Calculated properties

* TaIrNiZn (I$\bar{4}$m2, #119), Fe substituting for Ir ($\mathrm{Fe_{Ir}}$), 1 in 8: r²SCAN substitution energy 1.72 eV
* chalcopyrite MgGeP$_{2}$, Ag substituting for Mg ($\mathrm{Ag_{Mg}}$), 1 in 10: r²SCAN substitution energy 2.22 eV
* Y$_{8}$P$_{3}$Te$_{4}$Se (R$\bar{3}$m, #166), Lu substituting for Y ($\mathrm{Lu_{Y}}$) (next to 3 P and 3 Te), 1 in 16: GGA-PBEsol substitution energy 0.34 eV
* In$_{5}$GaP$_{4}$Sb$_{2}$ (Pm, #6), Pb substituting for In ($\mathrm{Pb_{In}}$) (site 1 of 5), 1 in 10: LDA (remark: doubtful: it includes the strain energy of another functional's geometry) substitution energy 1.23 eV
* La$_{2}$Pd$_{3}$ZnGe$_{4}$ (C222, #21), In substituting for Ge ($\mathrm{In_{Ge}}$) (site 2 of 3), 1 in 12: optB88-vdW (remark: doubtful: it includes the strain energy of another functional's geometry) substitution energy 0.25 eV
* Ag2SnSe3 (Fdd2), Mn substituting for Ag (site 1 of 3), 1 in 8: LDA (remark: doubtful: it includes the strain energy of another functional's geometry) substitution energy 0.14 eV
* La2TaNbO8 (P2), Lu substituting for La (site 1 of 2), 1 in 4: MACE-MPA-0 (machine-learned potential) substitution energy 0.21 eV
* palmierite-type Ba$_{3}$Nb$_{2}$O$_{8}$, Ca substituting for Ba ($\mathrm{Ca_{Ba}}$) (6-fold site), 1 in 12: GGA-PBEsol (remark: doubtful: it includes the strain energy of another functional's geometry) substitution energy 0.62 eV